Simulation summary

HSE06 gives an O dangling bond (backed by one Si) with F in place of the O near the interface of SiO2 on Si(001) (model 2) (within non-crystalline SiO2, 3.8 Å from interface no. 2) (remark: one site in one model; its depth differs with its charge; not checked against measurements) a passivation reaction energy (negative if exothermic) exchanging atoms with F2 molecules and O2 molecules (Fermi level at mid-gap of Si) of -2.90 eV.